crystal; space group; case; method; remark; result
MnAl₂; P4/mmm; all spins aligned parallel; DFT-LDA; doubtful; largest spin moment on one atom 0.611 μB
Si3C4; C2/m; +4.5% shear strain between [100] and [010]; HSE06 hybrid DFT; -; electron effective mass 0.37 electron masses